Computed values

O dangling bond (backed by one Ge) near the interface of GeO₂ on Ge(110), at a depth of 1.6 Å in amorphous GeO₂ from interface 1 by HISS (remark: one site in one model; one charge is only metastable; the defect moves or rebonds away from this site; a nearby site is lower; a lower state of another sort isn't counted; its rebonding leaves an atom further out short of a bond; the same calculation in HSE06 missed its lab check) → thermodynamic transition level ε(+1/0) relative to the Ge valence band maximum -0.82 eV
amorphous oxide with a metal composition of In:Ga:Zn = 3:1:1, In atom (bonded to 5 O at 2.06 to 2.41 Å), defect-free quenched configuration #7 by LAK on r2SCAN geometries (remark: such values missed their lab check, which had only other elements; a learned potential made the glass; the sign means little, as η is near 1) → C_Q(¹¹⁵In) 233 MHz
wurtzite zinc(II) oxide, Li(Zn)–V(Zn) pair, charge -1, spin 1, about C1 symmetry, nucleus: Zn with 4 O at 1.94 to 2.00 Å, 5.33 Å from the atom with the most spin by r2SCAN on HSE06 geometries → eQV_zz/h (⁶⁷Zn) 13.2 MHz, Voronoi atomic spin population ρ 0.009 electrons
all-amorphous SiO₂-on-InGaZnO₄ stack, Si atom (bonded to 3 O at 1.62 to 1.65 Å and 1 Si at 2.39 Å; 1.3 Å from the defect's centre; 3.8 Å into the amorphous SiO2 from the interface) at an O vacancy (charge 0; 3.2 Å into the amorphous SiO2 from the interface) in a stack by PBEsol ΔSCF on HSE06 geometries (remark: atoms' shifts narrowly missed their lab check; one small model of the interface; the frozen core made Si's shifts 12% too large in test molecules) → XPS binding-energy shift of Si 2p from the same atom's defect-free value -0.64 eV, ΔEB^initial(Si 2p) vs. the same atom without the defect -0.13 eV, Si 2p chemical shift due to final-state effects, relative to the same atom in the defect-free system -0.51 eV
diamond cubic silicon, Te(Si)–V(Si) pair, charge 0, spin 1, about C3v symmetry, nucleus: Si with 4 Si at 2.36 to 2.37 Å, 3.97 Å from the atom with the most spin, mean of 6 alike by hybrid DFT (HSE06) (remark: the ground state is unsure) → Voronoi atomic spin population ρ 0.032 electrons, spin-up minus spin-down s occupation in the atom's PAW sphere 0.003 electrons, p-orbital spin population in the atom's PAW sphere 0.012 electrons, integrated d spin density inside the atomic PAW sphere 0.001 electrons
aqueous cleavage of the Si-H bond of Si-H at a corner of a ten-atom cage cut from silicon and capped with H, as on a (111) face (a cluster model of silicon) by F⁻ with NH4⁺, 3 additional explicit water molecules, 1 M preassociated etchant, associative pathway by r2SCAN-D4/SMD//B3LYP-D4 (remark: this method missed its lab check; the change with temperature is unreliable) → log10 of the per-bond transition state theory rate in s⁻¹ at 80 °C with 1 M preformed etchant complex -6.2
sapphire (aluminum oxide), Ge(Al)–La(Al) pair, charge +2, spin 1/2, about C1 symmetry, nucleus: O with 4 Al at 1.84 to 1.98 Å, 2.74 Å from the atom with the most spin by r2SCAN on HSE06 geometries (remark: in a test radical the isotropic part was over 25% off the all-electron value) → isotropic hyperfine interaction with the oxygen-17 nucleus -5.40 MHz, uniaxial hyperfine constant b of the oxygen-17 nucleus (A∥ = a + 2b) -5.70 MHz
Al(CH3CH(CH2)CH3)2Cl adsorbed on Al-terminated NiAl(100) by rev-vdW-DF2 (remark: this method missed its lab check) → Ead (negative = bound) -2.26 eV, formation energy ΔEf with respect to solid aluminum and gaseous CH₄, HCl and H₂ 1.74 eV
IrAl (Pm-3m), I migration by the interstitial mechanism, under 1 bar of I2, as if the solution stayed dilute and no compound formed by RPBE + harmonic transition-state theory on rescaled r2SCAN geometries and vibrations (remark: not checked against measurements; the real crystal is probably full of vacancies, unlike this ideal one; the small cell strains the interstitial, raising its energy; the small cell strains the saddle, raising its energy) → log₁₀ of the permeability Φ (atoms m⁻¹ s⁻¹) at 100 °C -173.5, log₁₀ of the permeability Φ (atoms m⁻¹ s⁻¹) at 400 °C -88.4, log₁₀ of the permeability Φ (atoms m⁻¹ s⁻¹) at 800 °C -48.9
the gas-phase ligand exchange RuOF4 + SiH2Cl2 → RuOClF3 + SiH2ClF by ωB97X-D3(BJ) → change in entropy from reactants to products at 298 K and 1 bar 15.7 J/(mol K), ΔZPE_rxn 0.4 kJ mol⁻¹
NO adsorbates on η2-CuAl(001) with Al/Cu termination, b < c < a axis convention, cell cross-section 1.23 nm^2 by rev-vdW-DF2 (remark: not checked against measurements; the surface itself rearranges) → mean adsorption energy per adsorbate at 4.1 per nm² (negative values mean binding) -2.66 eV
β-Si₃N₄(0001) passivated by 6.0 NH₂ and 6.0 NH per nm², etch step F2(g) → 2 F (near the surface, with no covalent bond to it), with none of the surface's bonds parted, where those two aren't free atoms, but lie 2.0 Å apart as the molecule's anion (the first reaction of F2 near the Si-N back bond of (*N)2SiF2; once the site has reacted with 1 HF; the site also has a dative bond to *NH2), 1.50 nm^2 surface supercell by r2SCAN+rVV10 (remark: its electronic state is in doubt; the gas has taken charge in one state, which semilocal DFT tends to put too low) → ΔZPE of reaction (separated reactants → product) -0.04 eV